compound  space group  system  method  remark  result
Sn$_2$BeMgAs$_4$  #82  p-type transport  HSE06+SOC  -  Seebeck coefficient at 900 K and a carrier concentration of 1e+18 cm⁻³ 631 μV K⁻¹; Seebeck coefficient at 900 K and a carrier concentration of 1e+19 cm⁻³ 436 μV K⁻¹; Seebeck coefficient at 900 K and a carrier concentration of 1e+20 cm⁻³ 250 μV K⁻¹; Seebeck coefficient at 900 K and a carrier concentration of 1e+21 cm⁻³ 110 μV K⁻¹
BaBS$_3$  #1  -  r²SCAN+rVV10 and r²SCAN  -  effective e$_{33}$ along the optimum direction 0.29 C m⁻²; largest longitudinal piezoelectric modulus d 14.1 pC/N; maximum shear piezoelectric charge constant 30.8 pC/N; abs(d$_h$) 2.6 pC/N; maximum g$_{33}$ over all directions 165 mV m/N; maximum thickness-mode electromechanical coupling coefficient k_t² 1.8 %
HoP$_5$  #11  at 300 K  DFT (r2SCAN)  -  κ$_L$,a 6.4 W/(m·K); κ$_L$,b 9.1 W/(m·K); lattice part of the thermal conductivity along c 7.9 W/(m·K)
C14 Co$_2$Ta  #194  -  DFT (r2SCAN)  -  magnetic moment 1.06 μB/atom
CaPo  Fm-3m  holes  HSE06+SOC  -  Seebeck coefficient at 300 K and a carrier concentration of 1e+18 cm⁻³ 395 μV K⁻¹; Seebeck coefficient at 300 K and a carrier concentration of 1e+19 cm⁻³ 206 μV K⁻¹; Seebeck coefficient at 300 K and a carrier concentration of 1e+20 cm⁻³ 67 μV K⁻¹
TeSe$_3$O  #1  -  r²SCAN+SOC  The undoped crystal's own electrons and holes change the coefficient by 10 μV/K or more up to 10¹⁸ per cm³ at 900 K, and the second set's often at heavier doping and lower temperature too. Those values hang on the gap, and on giving electrons and holes the same relaxation time. r2SCAN usually makes a gap too narrow. HSE06 gives these bands a gap of 1.97 eV  S (undoped, 900 K) -262 μV K⁻¹
RuBiSe  #14  -  r²SCAN+SOC  The undoped crystal's own electrons and holes change the coefficient by 10 μV/K or more up to 10¹⁹ per cm³ at 600 K and up to 10²⁰ at 900 K, and the second set's often at heavier doping and lower temperature too. Those values, of which some even have their sign reversed, hang on the gap, and on giving electrons and holes the same relaxation time. r2SCAN usually makes a gap too narrow. HSE06 gives these bands a gap of 0.80 eV  intrinsic σ/τ along the most conductive axis at 300 K 0.00070 ×10¹⁸ per Ω m s; intrinsic σ/τ along the most conductive axis at 600 K 0.18 ×10¹⁸ per Ω m s; intrinsic σ/τ along the most conductive axis at 900 K 1.5 ×10¹⁸ per Ω m s; second-largest eigenvalue of the σ/τ tensor at zero doping and 300 K 0.00066 ×10¹⁸ per Ω m s; second-largest eigenvalue of the σ/τ tensor at zero doping and 600 K 0.15 ×10¹⁸ per Ω m s; second-largest eigenvalue of the σ/τ tensor at zero doping and 900 K 1.2 ×10¹⁸ per Ω m s
W$_2$SeS$_3$  #187  -  r²SCAN+rVV10 and r²SCAN  -  frequency of the strongest IR mode 253 1/cm; integrated molar absorption coefficient of the strongest IR band 15.9 km/mol; infrared intensity sum 30.5 km/mol; highest infrared-active longitudinal optical mode frequency 437 1/cm
Sc2Se3  R-3  -  DFT (r2SCAN)  -  highest infrared-active longitudinal optical mode frequency 313 1/cm
VTaMg$_2$O$_6$  #146  -  r²SCAN+U  -  rms vibrational amplitude of magnesium in the c direction at 298 K 0.078 Å; rms displacement of Mg perpendicular to c at 298 K 0.071 Å; rms vibrational amplitude of tantalum in the c direction at 298 K 0.055 Å; rms displacement of Ta perpendicular to c at 298 K 0.056 Å; rms vibrational amplitude of vanadium in the c direction at 298 K 0.060 Å; rms displacement of V perpendicular to c at 298 K 0.059 Å
PtBa$_2$F$_6$  #64  -  DFT (r2SCAN)  -  low-frequency dielectric constant 7.2
KAlC$_2$O$_6$  #148  at 600 K  DFT (r2SCAN)  -  median mean free path of heat-carrying phonons 6.1 nm; median phonon group velocity (heat-carrying modes) 3.3 km/s; median relaxation time τ of the heat carriers 1.8 ps
Au$_2$SrO$_4$  #88  at 300 K  DFT (r2SCAN)  -  upper cut-off frequency enclosing 50% of the integrated spectral thermal conductivity κ(ω) for 100 nm grains 70 1/cm; upper cut-off frequency enclosing 90% of the integrated spectral thermal conductivity κ(ω) for 100 nm grains 169 1/cm
brownmillerite Fe$_2$Sr$_2$O$_5$  #46  -  r²SCAN+U and HSE06  -  peak electromechanical coupling k² of the shear thickness mode 2.2 %; highest transverse thin-film piezoelectric coefficient e$_{31}$,f 0.74 C m⁻²; maximum harvesting FOM (e$_{31}$,f)²/(ε_0ε_r) 3.4 GPa
CeCa$_4$N$_4$  #12  -  DFT (r2SCAN)  -  ω$_{max}$ 522 1/cm; highest LO phonon frequency at Γ 517 1/cm; phonon band centre 264 1/cm; θ$_D$ (from mean phonon frequency) 506 K; largest phonon band gap 0 1/cm; E$_{ZPE}$ 49.0 meV atom⁻¹
Ag2ScAlSe4  Pmn21  -  r²SCAN+rVV10  -  Ag-projected mean phonon frequency 73 1/cm; Sc-projected mean phonon frequency 219 1/cm; Al-projected mean phonon frequency 306 1/cm; Se-projected mean phonon frequency 143 1/cm